Calculated properties

compound, space group, case, functional, remark, result
Si3N4, -, "silicon recoil atom, β-Si3N4, 4-coordinated (N), 182 atoms at 0 K, PKA along hexagonal [-0.54 0.06 0.49 -1], 34° from the nearest bonded-neighbour direction, 0.3 Å impact parameter on the Si atom 3.0 Å ahead", r²SCAN molecular dynamics, -, maximum kinetic energy of any atom other than the PKA at a recoil energy of 11.9 eV 2.7 eV; maximum kinetic energy of any atom other than the PKA at a recoil energy of 17.2 eV 3.9 eV; maximum kinetic energy of any atom other than the PKA at a recoil energy of 20.6 eV 4.6 eV; maximum kinetic energy of any atom other than the PKA at a recoil energy of 24.8 eV 5.3 eV; maximum kinetic energy of any atom other than the PKA at a recoil energy of 29.7 eV 6.3 eV; maximum kinetic energy of any atom other than the PKA at a recoil energy of 35.7 eV 7.2 eV
H3PO4 attack on a MoO2(OH)-OMoO2OH cluster representing MoO3 with Mo–O bond rupture in aqueous medium, -, "extra explicit H2O: 4, etchant: 1 mol/L, path: alternative to lowest found, mechanism: metal binds incoming group first", ωB97M-V/C-PCM//B3LYP-D4, "this method missed its lab check; the metal has fewer neighbors than in many solids, so may react far more easily than its film; the metal may hold too few waters; ωB97M-V's barriers on metals are below measured ones; forms with a further bridge, which can be much lower, were left out", maximum Gibbs energy rise from the reactants or any minimum to a later transition state at 25 °C 61.5 kJ/mol
tetragonal (P42/nmc) HfO2 with Sn on 6.25% of the cation sites, -, "clamped to the polar phase's (001) plane at 0% biaxial strain, in its own lowest orientation, one quasi-random Hf30Sn2O64 cell", DFT (r2SCAN), "not checked against measurements; the tetragonal cell is distorted, and is tetragonal only on average", shortest pseudocubic lattice parameter 5.027 angstrom; intermediate-length cell edge in the pseudocubic setting 5.095 angstrom; longest pseudocubic lattice parameter 5.255 angstrom
ZrN, Fm-3m, "free-standing (111) nanofilm (thickness 3.04 nm), 23-layer slab, Zr-terminated on both sides", DFT (r2SCAN), "not checked against measurements; magnetic here, unlike the bulk, perhaps spuriously", excess energy with respect to bulk at 0 K with metallic zirconium as the reference for surplus atoms 0.088 eV atom⁻¹; 0 K surface excess energy per nominal area with a metallic Zr reservoir for off-stoichiometric atoms 1.78 J m⁻²
baddeleyite-type HfO2, -, "W_i defect, μ_tot(q = 0) = 0 μB, μ_tot(q = -1) = 1 μB", DD-r²SCAN + one-dimensional multiphonon theory with HSE06 coupling, "the spin is unsure; a lower electronic state was found; from an extrapolated curve; such values missed their lab check badly, and real capture can be far faster", "direct nonradiative multiphonon electron capture cross section at T = 300 K, initial charge state 0 1.1e-15 cm²"
gaseous CH2SH, -, name: sulfanylmethyl radical, binary-encounter-Bethe (BEB) theory on G0W0 levels//ωB97X-D3(BJ), not checked against measurements, total electron ionization cross section at 8 eV 0.0344 Å²; total electron ionization cross section at 10 eV 0.299 Å²; total electron ionization cross section at 12 eV 0.633 Å²; total electron ionization cross section at 15 eV 1.52 Å²; total electron ionization cross section at 20 eV 3.16 Å²; total electron ionization cross section at 30 eV 5.42 Å²
fourth transition state in the aqueous cleavage of the Si-N bond of SiF3-NHBH2 (a cluster model of SiBN) by water (helped by H3PO4), -, "3 further explicit waters, etchant at 1 mol/L, associative path; at this point: Si-N breaks", ωB97M-V/SMD//B3LYP-D4, -, Wiberg bond order between the central Si and the leaving N 0.21; partial charge on the central Si from IAO population analysis 2.08 e; leaving N atom charge (IAO) -0.81 e
step in which adsorbed BH3 and adsorbed Cl react to give adsorbed BH2 and adsorbed HCl on W(110), -, -, harmonic transition-state theory on r²SCAN+rVV10//rev-vdW-DF2, the same calculation in rev-vdW-DF2 missed its lab check on barriers, "log10 of the forward rate constant in site⁻¹ s⁻¹ at 200 °C and unit coverages -10.5; log10 of the forward rate constant in site⁻¹ s⁻¹ at 300 °C and unit coverages -5.9; log10 of the forward rate constant in site⁻¹ s⁻¹ at 400 °C and unit coverages -2.8; 300 °C reverse rate constant per site at unit coverages, log10(k/s⁻¹) 11.0"
AlTi2C, P6_3/mmc, "V_Ti–N complex, N coordinated by 2 Al and 2 Ti, one Al displaced from its own site onto the Ti sublattice, vacancy formation energy included, N referenced to N2 gas and removed Ti to elemental Ti", RPBE on rescaled r²SCAN geometries, not checked against measurements, solution energy without ZPE correction 3.20 eV; solution energy including r2SCAN zero-point energy 3.21 eV
M-phase (P21/c) Hf0.5Zr0.5O2 (-111) film with 6 layers of metal ions and vacuum on both sides, -, "Hf and Zr in alternate planes, 2×1 cell, bare, doped with 2 La for Hf and 1 O vacancy per 88 Å² cell, dopants in the second cation layer", PBEsol on r²SCAN+rVV10 geometries, the same calculation in r2SCAN+rVV10 missed its lab check, segregation energy relative to the film center (negative if favorable) -0.157 eV per La
zinc-blende GaAs, F-43m, "S on As's site next to interstitial H, charge 0, atom: Ga with 1 H at 1.61 Å and 3 As at 2.42 Å, 1.6 Å from the defect", r²SCAN ΔSCF, "such values missed their lab check, which had only other elements; one k-point can split like atoms by about 0.3 eV", Ga 2p core-level binding energy shift from the defect-free crystal -0.45 eV; initial-state Ga 2p binding-energy shift with respect to the pristine crystal -0.43 eV; final-state contribution to the Ga 2p core-level shift relative to the perfect crystal -0.02 eV
a Si vacancy with added 3 H near the interface of HfO2/SiO2 on Si(001), -, "3.0 Å into the Si from interface 1, the upper (001) face of Si against SiO2", hybrid DFT (HSE06), one site in one model; not checked against measurements, binding energy (positive if bound) relative to 3 separate atoms of interstitial H 6.5 Å into the Si (Fermi level at the CBM of Si) 5.84 eV